Calculated properties

## NiO (space group #166), under uniaxial strain of +2% in the [11-20] direction
GGA-PBEsol results
net magnetization: 0.0 μB per atom

## EuScAl8 (space group #12), under uniaxial strain of -1.5% in the [010] direction
DFT-LDA results
net magnetization: 0.7 μB per atom

## WReTe4 (space group #187)
GGA-PBE results
net magnetization: 0.1 μB per atom

## MnIrCoNi5 (space group #47)
GGA-PBE results
net magnetization: 1.1 μB per atom

## Ni, FM
RPBE results
net magnetization: 0.6 μB per atom
measured: Ni (Fm-3m): saturation moment per atom = 0.6 μB (bulk)

## RuRhCo8 (space group #156), under uniaxial strain of +1% in the [11-20] direction
GGA-PBE results
net magnetization: 1.3 μB per atom

## SrLu2MnF10 (space group #139)
r²SCAN results
net magnetization: 0.4 μB per atom

## MnPSe3 (space group C2/m)
GGA-PBE results
net magnetization: 0.9 μB per atom